Computed values

| compound | symmetry | functional | mean bond length at the Cd site for 3-fold coordination [Å] |
|---|---|---|---|
| ordered ScZn0.25Cd0.75Sn | Imm2 | PBEsol | 2.774 |